First-principles data

| formula | case | method | remark | result |
|---|---|---|---|---|
| splitting of chemisorbed CH3CHCH into adsorbed CH2CHCH and a hydrogen adatom on Al-terminated RuAl(100) | - | optB88-vdW//rev-vdW-DF2 | not checked against measurements | reaction energy (each species adsorbed separately) 0.05 eV |
| *CH3CH2OH → *CH3CHOH + *H on CO*-precovered Rh(111), 9.9 CO* nm⁻² | 1.01 nm² cell | optB88-vdW//rev-vdW-DF2 | not checked against measurements; includes a transfer of charge that depends on the cell, and is probably overstated | reaction energy (each species adsorbed separately) 0.07 eV |
| bare TiN(100) surface | reaction CoCp(CO)2 → Co(CO)2* + C5H5* (CoCp(CO)2 = dicarbonyl(cyclopentadienyl)cobalt), 1.16 nm² cell | r2SCAN+rVV10 | not checked against measurements | reaction energy (from the separated reactants to the adsorbed products) -1.00 eV |
| CHCHC* dissociation into CHCC* + H* on ScSi(010) (Sc/Si termination, c < a < b setting) | - | rev-vdW-DF2 | not checked against measurements; the program warned about an electronic state | reaction energy (each species adsorbed separately) 0.42 eV |
| elementary step CCH2CH2CCCH2CHC* + O* → CCH2CH2CCCHCHC* + OH* on Ru(0001) | - | optB88-vdW//rev-vdW-DF2 | not checked against measurements | reaction energy (each species adsorbed separately) 0.64 eV |
| H-terminated Si(100)-(2×1), one H per dimer atom | etch step (*Si)2(*SiH)GeH + H(g) → (*Si)(*SiH)GeH2 + *Si• (H• breaking the Ge-Si back bond, from the Ge side; Ge in place of the reacting Si atom), 1.18 nm² cell | r2SCAN+rVV10 | not checked against measurements | reaction energy (from the separated reactants to the product) -0.84 eV |
| SiF2I* dissociation to SiFI* + F* over the hexagonal MoSi2(10-11) surface with Si termination | - | optB88-vdW//rev-vdW-DF2 | not checked against measurements; the surface itself rearranges | reaction energy (each species adsorbed separately) -0.05 eV |
| reaction of adsorbed Al(C2H5)3 with adsorbed Ti(CH3)Cl3 to give adsorbed Al(C2H5)3Cl and adsorbed Ti(CH3)Cl2 on Al-terminated γ-TiAl(110) | - | rev-vdW-DF2 | this method puts whole depositions too far uphill | reaction energy (each species adsorbed separately) 0.50 eV |
| reaction SiOC(CH3)(CHC(CH3)(O))* → acac* + Si* on Ni/Si-terminated NiSi(010) (axes b < a < c) | acac: acetylacetonate | RPBE//rev-vdW-DF2 | not checked against measurements | reaction energy (each species adsorbed separately) -0.30 eV |
| surface step TiCl4* + AlH3* → AlH3Cl* + TiCl3* on the aluminum-terminated (110) face of Al3Ti | - | rev-vdW-DF2 | this method puts whole depositions too far uphill | reaction energy (each species adsorbed separately) 0.26 eV |
| CH3OH(a) → CH2OH(a) + H(a) on IrAl(110)-Al/Ir | - | r2SCAN+rVV10//rev-vdW-DF2 | not checked against measurements | reaction energy (each species adsorbed separately) -0.43 eV |
| bare Cu(111) | reaction Hf(OiPr)4 → C12H27HfO4* + H* (by C-H scission; Hf(OiPr)4 = tetraisopropoxohafnium) at a full inhibitor layer of acetylacetone (enol) (bound by Hacac → C5H7O2* + ½ H2; 2.7 per nm²), 1.48 nm² cell | rev-vdW-DF2//r2SCAN+rVV10 | not checked against measurements; a product has no bond to the surface, and might desorb; the inhibitors move aside, over an unknown barrier | reaction energy (from the separated reactants to the adsorbed products) -1.29 eV |
| dissociation step *CCCCC → *CCC + *C2 on the (110) facet of NiAl terminated by both Al and Ni | - | r2SCAN+rVV10//rev-vdW-DF2 | not checked against measurements | reaction energy (each species adsorbed separately) 0.07 eV |
| amorphous SiO2 with 4.1 OH per nm², carrying the product of Ru(chd)(CO)3 → Ru(chd)(CO)2* + CO | reaction Ru(chd)(CO)2* + H2 → Ru(chd)(CO)2(H2) (which leaves the surface), 1.45 nm² cell | rev-vdW-DF2//r2SCAN+rVV10 | not checked against measurements; one patch of a glass that a learned potential made; the precursor's own reaction is doubtful; the slab has a lower form | reaction energy (from the separated reactants to the adsorbed products) -0.31 eV; reaction energy (from the separated reactants to the separated products) 0.26 eV; desorption energy of the gaseous product 0.57 eV |
| Si-H/NH-terminated β-Si3N4(0001) (6.0 and 6.0 nm⁻², respectively) | reaction N-H* + HfCl4 → N-HfCl3* + HCl, 1.50 nm² cell | HSE06-D3(BJ)//r2SCAN+rVV10 | not checked against measurements; the gaseous product is hardly bound there | reaction energy (from the separated reactants to the adsorbed products) 0.49 eV |
| elementary step CH2C(O)O* + O* → CHC(O)O* + OH* on Mo(110) | - | rev-vdW-DF2 | not checked against measurements | reaction energy (each species adsorbed separately) 1.13 eV |
| elementary step CHCHCHCHCHO* + O* → CHCHCHCCHO* + OH* on Ir(111) | - | rev-vdW-DF2 | not checked against measurements | reaction energy (each species adsorbed separately) 0.05 eV |
| decomposition of adsorbed Ta(NH2)F3 to adsorbed Ta(NH2)F2 and adsorbed F on the nitrogen-terminated (10-11) face of ε-TaN | - | r2SCAN+rVV10//rev-vdW-DF2 | this method puts whole depositions too far uphill | reaction energy (each species adsorbed separately) -0.52 eV |
| dissociation of adsorbed SiHBr2 into SiBr2* and H* on Si-terminated C54 TiSi2(111) | - | r2SCAN+rVV10//rev-vdW-DF2 | not checked against measurements | reaction energy (each species adsorbed separately) -0.14 eV |
| amorphous HfO2 surface bearing 6.7 OH groups per nm² | reaction butanal → butanal* (bound by its C and its O), 1.19 nm² cell | ωB97M-V//r2SCAN+rVV10 | not checked against measurements; one patch of a glass that a learned potential made | reaction energy (from the separated reactants to the adsorbed products) -0.93 eV |
| bare amorphous InGaZnO4 | reaction AlMe2* → AlMe* + Me* (further dissociation; following AlMe3 → AlMe2* + Me*; the grafted Al is bonded to two O of the surface), 1.16 nm² cell | ωB97M-V//r2SCAN+rVV10 | not checked against measurements; one patch of a glass that a learned potential made | reaction energy -0.56 eV |
| bare Co(0001) | reaction C6H6N* + H2O → aniline + OH* at a full inhibitor layer of aniline (bound by aniline → C6H6N* + ½ H2; 2.0 per nm²), 1.47 nm² cell | optB88-vdW//r2SCAN+rVV10 | r2SCAN+rVV10 missed its lab check on layers' densities and losses; the reference surface isn't in its lowest form | reaction energy (from the separated reactants to the adsorbed products) -0.79 eV; reaction energy (from the separated reactants to the separated products) 0.44 eV; desorption energy of the gaseous product 1.23 eV |
| amorphous WO3 with 4.1 OH per nm² (a model of tungsten's native oxide), carrying the product of O-H* + Ru(EtCp)2 → O-Ru(EtCp)* + EtCpH | reaction Ru(EtCp)* + H2 → RuH* + EtCpH, 1.46 nm² cell | rev-vdW-DF2//r2SCAN+rVV10 | not checked against measurements; one patch of a glass that a learned potential made; the reference surface relaxed to a lower form | reaction energy (from the separated reactants to the separated products) 2.65 eV |
| a-CaMgSi2O6 | reaction Ca-O + H2O → Ca-OH + H-O of one molecule with one Ca-O bond, at one 2.56 Å bond picked as typical, with the attacked Ca bonded to 7 O, and the leaving O to 1 Si, 1 Mg and 2 Ca at angles of 92°, 93° and 96° to the bond | PBE0-D3(BJ) on r2SCAN+rVV10 geometries | the same calculation in r2SCAN+rVV10 missed its lab check on reaction energies; a learned potential made the glass; other bonds change too; the search is unsure in glasses with a metal; the molecule falls apart with no barrier | reaction energy (from the free gas and the empty glass, negative if favourable) 0.26 eV |
| the reaction C2H5* → C2H4* + H* on Mo/N-terminated β-Mo2N(001) | - | RPBE//rev-vdW-DF2 | not checked against measurements | reaction energy (each species adsorbed separately) 0.05 eV |
| clean Si(001)-(2×1) apart from the reaction site | reaction I* + H* → HI(g) (recombinative desorption) at neighbouring atoms of two dimers in one row (Ge-I and Ge-H), 2.36 nm² cell | rev-vdW-DF2//r2SCAN+rVV10 | not checked against measurements; a state with two lone dangling bonds may have a lower, spin-polarized form | reaction energy (to the separated products) 1.67 eV |
| amorphous SiCN:H with a hydrogen content of 39 at.% (simulation cell Si36N22C28H54) | reaction Si-H + H2O → Si-OH + H2 of one molecule with one Si-H bond, at one 1.5 Å bond picked as typical, with the attacked Si bonded to 1 H, 1 N and 2 C, and the leaving H to 1 Si | PBE0-D3(BJ) on r2SCAN+rVV10 geometries | the same calculation in r2SCAN+rVV10 missed its lab check on reaction energies; the glass is a bond-switching model | reaction energy (from the free gas and the empty glass, with the by-product removed to the gas, negative if favourable) -0.95 eV |
| otherwise H-passivated Ge(001) 2×1 strained +1.5% in plane | reaction Cl* + H* → HCl(g) (recombinative desorption; both atoms leave one Ge atom) with both atoms from the first of two neighbouring top atoms that aren't dimerised (GeH-Cl and GeH-H), 2.64 nm² cell | ωB97M-V//r2SCAN+rVV10 | not checked against measurements | reaction energy (to the separated products) 1.66 eV; reaction energy (to the adsorbed products, before desorption) 1.46 eV; desorption energy of the gaseous product 0.20 eV |
| amorphous Ta2O5 surface bearing 4.7 OH groups per nm² | reaction [C2H3O2]* + Ru(tmm)(CO)3 → [C2H3O2]Ru(tmm)(CO)2* + CO (Ru(tmm)(CO)3 = tricarbonyl(trimethylenemethane)ruthenium) at a full inhibitor layer of acetic acid (bound by AcOH + OH* → C2H3O2* + H2O; 3.9 per nm²), 1.27 nm² cell | optB88-vdW//r2SCAN+rVV10 | not checked against measurements; one patch of a glass that a learned potential made; the slab has a lower form | reaction energy (from the separated reactants to the adsorbed products) 0.21 eV; reaction energy (from the separated reactants to the separated products) 0.59 eV |
| the reaction TiI* → Ti* + I* on Si-terminated TiSi(210) (axes b < c < a) | - | rev-vdW-DF2 | this method puts whole depositions too far uphill | reaction energy (each species adsorbed separately) 1.01 eV |
| clean W(110) | reaction HfCp(NMe2)3 → C11H22HfN3* + H* (by C-H scission; HfCp(NMe2)3 = (cyclopentadienyl)tris(dimethylamido)hafnium) at a full inhibitor layer of isopropanol (bound by iPrOH → C3H7O* + ½ H2; 4.0 per nm²), 1.48 nm² cell | rev-vdW-DF2//r2SCAN+rVV10 | not checked against measurements | reaction energy (from the separated reactants to the adsorbed products) 0.90 eV |
| dissociation step *Co(CH2CHCH2)(CO)3 → *Co(CO)3 + *CH2CHCH2 on the (110) facet of CoAl terminated by both Al and Co | - | optB88-vdW//rev-vdW-DF2 | this method puts whole depositions too far uphill | reaction energy (each species adsorbed separately) -2.99 eV |